Calculated properties

When a C atom (bonded to 3 H and N; one of 6 alike) of intact adsorbed SiH(NMe2)3 on clean α-Al2O3(0001) slab (coverage 0.73 per nm²) is calculated with PBEsol ΔSCF on r2SCAN+rVV10 geometries (remark: not checked against measurements), the C 1s CLS (ref.: C bonded to 3 H and N in SiH(NMe2)3 gas) is 0.34 eV. We ran DFT-PBEsol on a 5-atom Ir cluster on TiN(111) capped by 1 ML NH occupying the N sites of the following layer (lowest form found, unreacted with the surface) (remark: the same calculation in r2SCAN+rVV10 missed its lab check; rests on an intact structure that is metastable against reacting with the surface; an idealized termination) and found that its Eb = [n E_adatom/slab − E_cluster/slab − (n − 1) E_slab]/n is 0.75 eV, its E_(N−1) + E1 − EN (adsorbed clusters and isolated adatom) is 1.17 eV, its energy per atom above the bulk-metal reference is 3.20 eV, its energy released per atom on forming the adsorbed cluster from free gas-phase atoms (positive if exothermic) is 5.18 eV and its E_frag (3 + 2 atoms, fragments adsorbed) is 2.67 eV. When the gas-phase dissociative electron attachment e⁻ + Me2SO2 → CH3SO2CH2 + H⁻ (parent molecule: dimethyl sulfone) is calculated with PBE0-D3(BJ)//ωB97X-D3(BJ) (remark: not checked against measurements), the 0 K thermochemical limit for the reaction is 3.71 eV. We ran DFT-r2SCAN on a Zn atom (bonded to 4 O; 3.95 Å from the defect) at interstitial H (charge -1; as a hydroxyl; nearest metals Zn at 2.5 Å, Zn at 2.6 Å, Zn at 2.7 Å, In at 2.8 Å and Zn at 3.0 Å) in amorphous indium-zinc oxide (1:1 In:Zn) (remark: such values missed their lab check; a learned potential made the glass; it may ionize in a larger cell; metals trap two of the electrons, and in HSE06 such forms are almost never as stable as charge +1; includes a lasting rearrangement of the glass) and found that its ⁶⁷Zn NQCC (C_Q) is -25.9 MHz and its asymmetry parameter η of the electric field gradient tensor is 0.22. We ran optB88-vdW//rev-vdW-DF2 on cyclo[CH2CH2CH2CH2CH](ads) → cyclo[CH2CH2CH2CHCH](ads) + H(ads) over Al-terminated Al3Ta (110) (remark: the same calculation in rev-vdW-DF2 missed its lab check) and found that its activation energy from the adsorbed reactant is 1.03 eV. We ran r2SCAN+rVV10 on Cd-doped wurtzite ZnO with Cd on 25% of cation sites ((0001) film at +3% biaxial strain, one quasi-random Zn36Cd12O48 cell) and found that its effective coordination number around Zn is 4.0, its average bond length lav of Zn is 1.992 angstrom, its effective coordination number around Cd is 4.1, its average bond length lav of Cd is 2.202 angstrom, its effective coordination number around O is 3.8 and its average bond length lav of O is 2.024 angstrom. We ran ωB97M-V/SMD//B3LYP-D4 on the aqueous oxidation of the Ge-Si bond of GeH2(SiH3)-SiH3 (a cluster model of SiGe) by H2O2 with HF (3 further explicit waters, etchant at 1 mol/L, its parts already together, one-step oxidation) (remark: this method missed its lab check) and found that its E_elec(RC) rel. to isolated reactants is -16.9 kJ mol⁻¹, its electronic energy of the transition state relative to the separated reactants (Ge-O forms, Si-O forms, Ge-Si breaks, O-O breaks and 4 H transfers) is 69.3 kJ/mol and its relative electronic energy of the product complex (separated reactants set to zero) is -456.0 kJ mol⁻¹. When Ga on Ta's site next to a vacancy of Ta in theta-TaN [P-6m2] (in the lowest form on its migration path) is calculated with DFT-r2SCAN (remark: a rival form or path lies close; not checked against measurements), the minimum principal component of the elastic dipole tensor (positive = expansive) is -22.3 eV, the second-largest principal component of the elastic dipole tensor (positive if the defect expands the lattice) is -5.0 eV and the P1 (elastic dipole principal values ordered P1 ≥ P2 ≥ P3, positive for dilatation of the crystal) is 1.1 eV. We ran r2SCAN ΔSCF on an O atom (of a hydroxyl; neighbours Ga at 2.05 Å (which has 5 O), Zn at 2.09 Å (4 O), Zn at 2.30 Å (5 O); H at 0.971 Å; 0.97 Å from the defect) at interstitial H (charge -1; as a hydroxyl; nearest metals Zn at 2.4 Å, Zn at 2.5 Å, Ga at 2.5 Å, Zn at 2.8 Å and In at 3.1 Å) in a-In–Ga–Zn–O with cation ratio In:Ga:Zn = 1:3:2 (remark: a learned potential made the glass; metals trap two of the electrons, and in HSE06 such forms are almost never as stable as charge +1; includes a lasting rearrangement of the glass; without the cell's charged background, about 0.2 eV higher per unit of positive charge) and found that its O 1s core-level shift (CLS) from the mean O binding energy in the pristine film is 1.03 eV. When the surface step with line direction [-111] on the (211) plane of Mo [Im-3m] (unreconstructed, one layer high, from the vicinal (523) surface with terraces 11.1 Å wide) is calculated with DFT-PBEsol (remark: the same calculation in r2SCAN+rVV10 missed its lab check), the E_step per period along the step is 181 meV and the E_step per unit length is 67.0 meV/Å. We ran r2SCAN+rVV10 on the band of the umbrella of CH3 bonded to Si (mixed with the Si-C stretch of CH3 bonded to Si; 8 modes per cell) on α-cristobalite SiO2(101) with 4.9 Si-CH3 per nm² (1.6 nm² cell) (remark: such values missed their lab check in r2SCAN+rVV10) and found that its ν̃_harm of the band's lowest-wavenumber component is 1264 cm⁻¹, its upper end of the band's harmonic frequency range is 1284 cm⁻¹, its harmonic wavenumber ν̃ probed by a surface-normal electric field is 1284 cm⁻¹ and its band position (harmonic, electric vector parallel to the surface) is 1264 cm⁻¹. We ran LC-ωPBE-D3(BJ)/SMD//B3LYP-D4 on the aqueous MoO2(OH)-OMoO2OH + F⁻ reaction (Mo–O cleavage, MoO3 cluster model) (3 further explicit waters, etchant at 1 mol/L, a path on which the metal first binds the new group) (remark: this method missed its lab check; the vibrations don't confirm a saddle; includes the metal's uptake of water; the metal may hold too few waters; forms with a further bridge, which can be much lower, were left out) and found that its ΔG(isolated reactants → transition state 2) for cleavage of the Mo–O bond at 25 °C is -1.6 kJ mol⁻¹.